[r2SCAN+rVV10] bare Pd(111), surface Pd atom (bonded to 9 Pd, and to C of the adsorbate; 0.2 Å above the adsorbate-free surface's top heavy atom; one of 2 alike) beside reacted GaMe3 (split into CH3Ga (on Pd) and 2 × CH3 (on Pd)), coverage 0.95 per nm² (remark: other products may be lower): d_min(Pd–Pd) = 2.74 Å, Pd-Pd bond length (max) = 2.87 Å, r(Pd_surf–C_ads) = 2.04 Å